DFT results

Calculations on LaScPd2Bi2 (R3m) (temperature: 300, bands: hse06) with derived from Boltzmann transport at a constant relaxation time (r2SCAN's bands fitted to HSE06's, with spin-orbit coupling), and from Boltzmann transport with scattering in proportion to the density of states (r2SCAN's bands fitted to HSE06's, with spin-orbit coupling) yield an undoped Seebeck coefficient at 300 K on which both scattering models agree of 64 uV/K.
With derived from Boltzmann transport at a constant relaxation time (r2SCAN's bands fitted to HSE06's, with spin-orbit coupling), and from Boltzmann transport with scattering in proportion to the density of states (r2SCAN's bands fitted to HSE06's, with spin-orbit coupling), we obtain for Ra3PbO (#194) (temperature: 300, bands: hse06) an undoped Seebeck coefficient at 300 K on which both scattering models agree of 0.0 uV/K.